DFT results

PBE0-D3(BJ) run on gaseous Zr(OH)3 finished: R(Zr-O), central atom-ligand = 1.923 angstrom, IAO partial charge of the central Zr atom = 1.25 e, atoms-in-molecules (AIM) charge of the central Zr atom = 2.10 e